Calculated properties

| crystal | system | theory | remark | result |
|---|---|---|---|---|
| C vacancy near the interface of SiO2 on the polar faces of 4H-SiC (model 3) | SiO2/4H-SiC(000-1) (C face) interface 2, site in the 4H-SiC 5.8 Å from the interface, 4 Si neighbours | HSE06 hybrid DFT | one site in one model; this method missed its lab check | ε_vert(+1 → 0) − E_VBM of 4H-SiC 2.23 eV; E_relax after vertical transition (+1 → 0) 0.66 eV; ε_vert(0 → +1) − E_VBM of 4H-SiC 0.86 eV; E_relax after vertical transition (0 → +1) 0.71 eV; ΔQ (+1/0) 2.2 amu^½ Å |
| C interstitial near the Al2O3/4H-SiC(0001) interface | 1.7 Å inside the a-Al2O3 layer, measured from interface 2 with the C-face (000-1) of 4H-SiC, charge 0: bonded to 1 Al + 2 O, charge -4: bonded to 2 Al + 1 O | HSE06 hybrid DFT | one site in one model; includes a wider rearrangement of the stack; its rebonding leaves an atom further out short of a bond; involves a charge that breaks a bond of the interface's own; the defect moves or rebonds away from this site; not converged with the cell's size; this method missed its lab check; includes rebonding | ε_vert(0 → -1) − E_VBM of 4H-SiC 3.55 eV; E_relax after vertical transition (0 → -1) 2.44 eV; ΔQ (0/-1) 12.6 amu^½ Å |